We ran DFT-PBEsol on SrCaY4Ag4Au2 (Imm2) and found that its electronic density of states near the Fermi level (within about 0.4 eV) is 0.682 states/eV per atom, its arithmetic mean of the Voigt and Reuss shear moduli is 27.70 GPa, its Hill-averaged Young's modulus is 72.61 GPa, its highest Gamma-point phonon wavenumber of the calculated cell is 172.4 cm⁻¹, its mixing energy relative to CaY2Ag2Au and SrY2Ag2Au in the I4mm structure is 3.894 meV/atom and its νH is 0.311. When Ti2W4CN5 (P3m1, trigonal) is calculated with DFT-HSE06, the electronic density of states near the Fermi level (within about 0.4 eV) is 0.312 states/eV per atom. We ran DFT-PBEsol on Hf4TeS (Amm2, orthorhombic) and found that its electronic density of states near the Fermi level (within about 0.4 eV) is 0.429 states/eV per atom and its highest Gamma-point phonon wavenumber of the calculated cell is 313.9 cm⁻¹. We ran DFT-r2SCAN on Sr6Ag3AlSn2 (C2, monoclinic) (+2% uniaxial strain along [001], other dimensions held) and found that its electronic density of states near the Fermi level (within about 0.4 eV) is 0.640 states/eV per atom, its E(ε) − E(0) is 2.413 meV/atom and its σ (uniaxial, tension positive) is 1.103 GPa. When Y6P3TeS2 (C2/m) (+1.12% shear strain between [100] and [010]) is calculated with DFT-r2SCAN, the electronic density of states near the Fermi level (within about 0.4 eV) is 0.327 states/eV per atom, the E(ε) − E(0) is 0.541 meV/atom and the τ_shear is 0.660 GPa. When In3Al5P6Sb2 (R3m, rhombohedral) is calculated with vdW-DF-cx, the electronic density of states near the Fermi level (within about 0.4 eV) is 0.077 states/eV per atom. When Y6BiO12 (R-3, rhombohedral) (-3% biaxial strain in the (11-20) plane) is calculated with DFT-PBEsol, the electronic density of states near the Fermi level (within about 0.4 eV) is 0.533 states/eV per atom, the E(ε) − E(0) is 19.44 meV/atom and the average in-plane normal stress (+ tensile, − compressive) is -7.815 GPa. We ran DFT-r2SCAN on Ba3InN (Pm-3m, cubic) and found that its electronic density of states near the Fermi level (within about 0.4 eV) is 1.233 states/eV per atom and its highest Gamma-point phonon wavenumber of the calculated cell is 284.6 cm⁻¹. We ran DFT-r2SCAN on Zr2VC3 (P4/mmm) and found that its electronic density of states near the Fermi level (within about 0.4 eV) is 0.371 states/eV per atom. When RuPdAl2 (P4/mmm, tetragonal) is calculated with LAK, the electronic density of states near the Fermi level (within about 0.4 eV) is 0.218 states/eV per atom. We ran DFT-HSE06 on BaMgN4 (C2, monoclinic) and found that its electronic density of states near the Fermi level (within about 0.4 eV) is 0.373 states/eV per atom. When Y3N2 (C2/m, monoclinic) is calculated with rMS-RPBEl, the electronic density of states near the Fermi level (within about 0.4 eV) is 0.344 states/eV per atom. When TaAu (Pm-3m, cubic) (1 + 1 superlattice) is calculated with WC, the electronic density of states near the Fermi level (within about 0.4 eV) is 1.202 states/eV per atom. When Fe10SiGe (C2/m) is calculated with N12, the electronic density of states near the Fermi level (within about 0.4 eV) is 0.905 states/eV per atom, the electron spin polarization in an energy window around EF is -6.16 % and the largest on-site spin moment is 2.311 Bohr magnetons. When Mg2GaGe (C2, monoclinic) is calculated with WC, the electronic density of states near the Fermi level (within about 0.4 eV) is 0.230 states/eV per atom. When CuInGe2O6 (R3, rhombohedral) is calculated with AM05, the electronic density of states near the Fermi level (within about 0.4 eV) is 0.673 states/eV per atom. We ran optPBE-vdW on MgHf2In3 (P2/m) and found that its electronic density of states near the Fermi level (within about 0.4 eV) is 0.419 states/eV per atom. When NiSn (P63/mmc) is calculated with LDA (VWN), the electronic density of states near the Fermi level (within about 0.4 eV) is 0.518 states/eV per atom. We ran optB86b-vdW on Sn3MoS6Se2 (P3m1, trigonal) and found that its electronic density of states near the Fermi level (within about 0.4 eV) is 0.238 states/eV per atom. When barium cuprate (BaCuO2) (Cmmm, orthorhombic) is calculated with DFT-r2SCAN, the electronic density of states near the Fermi level (within about 0.4 eV) is 0.204 states/eV per atom and the highest Gamma-point phonon wavenumber of the calculated cell is 434.9 cm⁻¹. We ran DFT (LDA) on TaPt (Pmma) and found that its electronic density of states near the Fermi level (within about 0.4 eV) is 0.762 states/eV per atom. When Ta4ZrNb (P2/m, monoclinic) is calculated with DFT-HSE06, the electronic density of states near the Fermi level (within about 0.4 eV) is 1.143 states/eV per atom and the mixing energy relative to Ta2Nb and Ta2Zr in the I4/mmm structure is 41.10 meV/atom. We ran DFT-PBEsol on Mg2CdSc6In3 (C2/m, monoclinic) (+2.4% biaxial strain in the (100) plane, other dimensions held) and found that its electronic density of states near the Fermi level (within about 0.4 eV) is 0.923 states/eV per atom, its E(ε) − E(0) is 11.93 meV/atom and its average in-plane normal stress (+ tensile, − compressive) is 3.421 GPa. We ran TM on MoWRh6 (P-6m2, hexagonal) and found that its electronic density of states near the Fermi level (within about 0.4 eV) is 0.767 states/eV per atom and its mixing energy relative to WRh3 and MoRh3 in the P63/mmc structure is -0.561 meV/atom.